DFT results

In2GaAlSb3As (P1), -2% biaxial strain in the (001) plane by r²SCAN → V/N 29.6 Å3/atom